Calculated properties

## amorphous WO3 with 4.1 OH per nm² (a model of tungsten's native oxide), reaction OH* + AcOH → OAc* + H2O (AcOH = acetic acid), 1.46 nm² cell
optB88-vdW//r2SCAN+rVV10 results
remark: not checked against measurements; one patch of a glass that a learned potential made
reaction energy (from the separated reactants to the separated products): -0.26 eV

## Ge(111), with one F on each top Ge atom, etch step (*Ge)2GeF2 + HF(g) → (*Ge)GeF3 + *GeH (HF breaking the Ge-Ge back bond; once the site has reacted with 1 F2), 1.25 nm² cell
r2SCAN+rVV10 results
remark: not checked against measurements; an adsorbed atom starts beneath the surface
adsorption energy before reaction (negative if bound): -0.41 eV

## silanol-terminated SiO2 (α-cristobalite, (101) face) with 4.9 single ≡Si–OH sites per nm², C atom (in a molecule with no bond to the surface; bonded to H, C and N; one of 2 alike) of intact adsorbed imidazole, 0.61 nm⁻² coverage
r2SCAN ΔSCF on r2SCAN+rVV10 geometries results
remark: not checked against measurements
core-level C 1s binding-energy shift (relative to C bonded to H, C and N in gaseous imidazole, 1.37 and 1.37 Å from its heavy neighbours): -0.05 eV
initial-state part of the C 1s shift (relative to C bonded to H, C and N in gaseous imidazole, 1.37 and 1.37 Å from its heavy neighbours): 0.72 eV
final-state (screening) part of the C 1s shift (relative to C bonded to H, C and N in gaseous imidazole, 1.37 and 1.37 Å from its heavy neighbours): -0.77 eV

## ruthenium (P63/mmc, #194), O–vacancy complex, equilibrium vacancies, 1 bar O2, compound formation excluded
PBEsol on rescaled r2SCAN geometries results
remark: not checked against measurements
log10 of the solubility in O atoms per host atom (100 °C): -25.5
log10 of the solubility in O atoms per host atom (400 °C): -16.1
log10 of the solubility in O atoms per host atom (800 °C): -11.7

## anatase TiO2 with 1 N for O and 1 interstitial H in 8 formula units, lowest arrangement found, stress-free, space group Cm, the ideal anatase cell's axes a ≤ b
PBEsol results
remark: not checked against measurements
lattice constant a: 3.762 Å
lattice constant b: 3.786 Å
lattice constant c: 9.577 Å
volume per formula unit: 34.10 Å³
largest deviation of a cell angle from 90°: 0.5 degrees

## HfO2(-111) (monoclinic, clean surface), surface Hf atom (bonded to 6 O and H, and to C of the adsorbate; 1.5 Å below the adsorbate-free surface's top heavy atom) beside intact adsorbed HfCp(NMe2)3, 0.76 nm⁻² coverage
r2SCAN+rVV10 results
shortest bond length Hf-O: 2.06 Å
longest bond length Hf-O: 2.15 Å
bond length Hf-H: 2.29 Å
bond length Hf-C (to the adsorbate): 2.79 Å

## bare Cu(111), reaction Si2Cl6 → Si2Cl5* + Cl*, 0.88 nm² cell
RPBE//r2SCAN+rVV10 results
remark: r2SCAN+rVV10 missed its lab check on barriers; a lower, reacted state exists
activation barrier (from the adsorbed state): 1.36 eV

## non-crystalline In–Ga–Zn oxide with [In]:[Ga]:[Zn] = 2:1:2, O atom (bonded to 2 Ga and 1 Zn at 1.86 to 1.97 Å), no defects, quench #1
r2SCAN with semicore states results
remark: such values missed their lab check; a learned potential made the glass
quadrupole coupling C_Q of ¹⁷O: -2.61 MHz

## the gas-phase reaction GaCl2(NEtMe) → GaCl2 + NEtMe
CCSD(T)//PBE0-D3(BJ) results
remark: not checked against measurements
bond dissociation enthalpy at 298 K: 323.2 kJ/mol

## gas-phase reaction Cu(hfac)(SMe2) → Cu(hfac) + Me2S, hfac: hexafluoroacetylacetonato
ωB97M-V//PBE0-D3(BJ) results
remark: this method missed its lab check
bond dissociation enthalpy at 298 K: 138.4 kJ/mol
Gibbs energy of reaction at 298 K and 1 bar: 93 kJ/mol
Gibbs energy of reaction at 500 K and 1 bar: 60 kJ/mol
Gibbs energy of reaction at 700 K and 1 bar: 27 kJ/mol

## silicon (Fd-3m, #227), under (111)[1-10] shear, all other stress components relaxed
r2SCAN results
true shear stress (at 1.4% shear strain): 0.85 GPa
true shear stress (at 3.5% shear strain): 2.11 GPa
true shear stress (at 7% shear strain): 4.16 GPa
true shear stress (at 10.5% shear strain): 6.01 GPa
true shear stress (at 14% shear strain): 7.51 GPa
true shear stress (at 17.5% shear strain): 8.64 GPa

## bare TiN(100), tricarbonyl(trimethylenemethane)ruthenium adsorbed on a full inhibitor layer of butanal (bound by butanal → C4H7O* + ½ H2; 5.6 per nm²), 1.78 nm² cell
r2SCAN+rVV10 results
remark: not checked against measurements; its electronic state is in doubt
molecular adsorption energy (negative if bound): -0.51 eV

## non-crystalline InGaZnO4 formed by cooling at 3 kelvin per picosecond, In atom (bonded to 6 O; 3.48 Å from the defect) at an O vacancy holding one H (charge -1; as H on metal; the missing O was bonded to 2 In and 1 Zn; nearest metals Zn at 1.4 Å, Ga at 1.5 Å, In at 2.4 Å, Zn at 2.9 Å and Zn at 3.5 Å)
HSE06 on r2SCAN geometries results
remark: such values missed their lab check, which had only other elements; a learned potential made the glass; metals trap two of the electrons, and in HSE06 such forms are almost never as stable as charge +1
quadrupole coupling C_Q of ¹¹⁵In: -134 MHz

## hydroxylated monoclinic ZrO2(-111) with 4.5 bridging OH nm⁻², reaction O-H* + Ru(dmpd)2 → O-Ru(dmpd)* + Hdmpd (Ru(dmpd)2 = bis(2,4-dimethylpentadienyl)ruthenium), supercell area of 1.33 nm²
r2SCAN+rVV10 results
remark: not checked against measurements
reaction energy (from the separated reactants to the adsorbed products): -0.58 eV
reaction energy (from the separated reactants to the separated products): 0.94 eV
reaction energy (from the separated reactants to the separated products, with the surface annealed): 0.08 eV
desorption energy of the gaseous product: 1.52 eV

## zinc-blende ZnSe (F-43m, #216), H interstitial defect (H_i), ground-state structure at each charge state q
r2SCAN results
remark: not checked against measurements
relaxation volume (charge +1, Fermi level at the valence band top): 15.3 Å³
relaxation volume (charge +1, Fermi level at the conduction band bottom): 25.8 Å³
slope of the formation energy with tensile biaxial strain in the (001) plane (charge +1, Fermi level at the valence band top): -52 meV/%
slope of the formation energy with tensile strain under uniaxial stress along [110] (charge +1, Fermi level at the valence band top, minimum over orientations): -34 meV/%
slope of the formation energy with tensile strain under uniaxial stress along [110] (charge +1, Fermi level at the valence band top, maximum over orientations): -19 meV/%

## SnO2(110) (rutile, fluorinated, initial terminal F: 4.7 nm⁻², initial bridging F: 4.7 nm⁻², HF adsorbed: 6.2 nm⁻²), removal of one surface atom as SnF4(g), cell area 1.29 nm²
rev-vdW-DF2//r2SCAN+rVV10 results
remark: not checked against measurements; a rebuilt layer, which a real surface needn't reach; an upper bound; sensitive to the slab's thickness
removal energy (at the easiest site found, with any ligands taken from the surface): 2.04 eV